Simulation summary

- subsurface interstitial H under the Ni/Si-terminated NiSi(010) surface, axes b < a < c, the most weakly bound atom of an adsorbed layer of 10.4 H atoms/nm² (6 per cell), with the others left on the surface, most stable site up to 2.15 Å deep: rev-vdW-DF2 vibrational frequency of H in the fixed host (lowest of three modes) 646 cm⁻¹, vibrational frequency of H in the fixed host (middle of three modes) 1017 cm⁻¹, vibrational frequency of H in the fixed host (highest of three modes) 1186 cm⁻¹
- transition state for diffusion of H into the TiN(100) surface, the weakest-bound atom of a 9.8 H atoms/nm² adlayer (7 per cell), others kept on the surface, between its most stable site within 2.15 Å below the surface and that 2.15–4.3 Å deep: rev-vdW-DF2 vibrational frequency of H in the fixed host (lower of two modes across the path) 1356 cm⁻¹, vibrational frequency of H in the fixed host (higher of two modes across the path) 1419 cm⁻¹
- subsurface H_i at the Si-terminated MnP-type RhSi(011) surface, axes b < a < c, weakest-bound H of an adlayer of 10.1 atoms/nm² (8 per cell) moved below the surface to its most stable site 2.15 to 4.3 Å deep, other H atoms left on the surface: rev-vdW-DF2 vibrational frequency of H in the fixed host (lowest of three modes) 756 cm⁻¹, vibrational frequency of H in the fixed host (middle of three modes) 881 cm⁻¹, vibrational frequency of H in the fixed host (highest of three modes) 934 cm⁻¹
- Si-terminated hexagonal MoSi2(10-11) slab with H in a subsurface interstitial position, H in its lowest-energy position at depths up to 2.15 Å, 1.4 atoms nm⁻²: rev-vdW-DF2 vibrational frequency of H in the fixed host (lowest of three modes) 430 cm⁻¹, vibrational frequency of H in the fixed host (middle of three modes) 707 cm⁻¹, vibrational frequency of H in the fixed host (highest of three modes) 820 cm⁻¹
- H adatoms on the stepped Rh(211) surface, weakest-bound of 11 H_ads per cell (15.5 nm⁻²), lowest-energy site, the rest coadsorbed: rev-vdW-DF2 vibrational frequency of H in the fixed host (lowest of three modes) 737 cm⁻¹, vibrational frequency of H in the fixed host (middle of three modes) 808 cm⁻¹, vibrational frequency of H in the fixed host (highest of three modes) 1147 cm⁻¹
- atomic H on the ferromagnetic Co(0001) surface, weakest-bound of 7 H_ads per cell (14.7 nm⁻²), lowest-energy site, the rest coadsorbed: rev-vdW-DF2 vibrational frequency of H in the fixed host (lowest of three modes) 912 cm⁻¹, vibrational frequency of H in the fixed host (middle of three modes) 1000 cm⁻¹, vibrational frequency of H in the fixed host (highest of three modes) 1205 cm⁻¹
- subsurface interstitial H under the Si/Ti-terminated C54-TiSi2(131) surface, axes a < b < c, 1.4 H atoms/nm², most stable site up to 2.15 Å deep: rev-vdW-DF2 vibrational frequency of H in the fixed host (lowest of three modes) 503 cm⁻¹, vibrational frequency of H in the fixed host (middle of three modes) 1107 cm⁻¹, vibrational frequency of H in the fixed host (highest of three modes) 1405 cm⁻¹
- atomic H on the ferromagnetic Ni(111) surface, the most weakly bound atom of an adsorbed layer of 10.5 H atoms/nm² (5 per cell), with the others left on the surface, most stable site: rev-vdW-DF2 vibrational frequency of H in the fixed host (lowest of three modes) 917 cm⁻¹, vibrational frequency of H in the fixed host (middle of three modes) 929 cm⁻¹, vibrational frequency of H in the fixed host (highest of three modes) 1162 cm⁻¹